* norsethite BaMg(CO3)2 (R-3c), La-for-Ba substitution (La(Ba)): r2SCAN with HSE06 band edges (remark: further charges may be stable) (+1/-1) charge transition level above the VBM 4.74 eV, (+1/-1) charge transition level below the CBM 1.54 eV, (-1/-3) charge transition level below the CBM 0.51 eV
* alpha-quartz SiO2 (P3_221), Al–Al defect pair (Al(Si)–Al(Si)): r2SCAN acceptor ionization energy (0/-1) 0.59 eV
* alpha-quartz GeO2 (P3_121), P–Al defect pair (P(Ge)–Al(Ge)): r2SCAN (remark: the host may rearrange around Al_Ge–P_Ge(-2); Al_Ge–P_Ge(-2) may not be converged; at or just beyond a band edge in HSE06) (0/-2) charge transition level above the VBM 4.78 eV
* ordered GaSb0.75As0.25 (I-42m), Ga vacancy (V(Ga)): HSE06 (remark: further charges may be stable) (+1/-1) charge transition level above the VBM 0.12 eV, (+1/-1) charge transition level below the CBM 0.76 eV
* BiSb7Te12 (C2/m), H interstitial (H(i)): HSE06 (+1/-1) charge transition level above the VBM 0.37 eV, (+1/-1) charge transition level below the CBM 0.12 eV
* Pb4ZrTi3O12 (I4mm), Ti vacancy (V(Ti)), Wyckoff position 2a (0, 0, 0.77): HSE06 (0/-4) charge transition level above the VBM 0.71 eV, (0/-4) charge transition level below the CBM 2.62 eV
* zinc-blende GaAs (F-43m), Ba on Ga's site: HSE06 (+1/0) charge transition level above the VBM 0.34 eV, donor ionization energy (+1/0) 1.01 eV, acceptor ionization energy (0/-1) 0.61 eV, (0/-1) charge transition level below the CBM 0.74 eV
* ZnInGaO4 (R3m), Pt on Zn's site: r2SCAN with HSE06 band edges (+2/+1) charge transition level above the VBM 1.42 eV, (+2/+1) charge transition level below the CBM 1.59 eV, (+1/0) charge transition level above the VBM 2.24 eV, donor ionization energy (+1/0) 0.76 eV